Computed values

crystal & space group & method & ΔHf [eV atom⁻¹] \\
\hline
AlGa2P2As & No. 44 & GGA-PBE & -0.45 \\
ZrSi5Ge6 & No. 5 & SevenNet-l3i5 (machine-learned potential) & 0.13 \\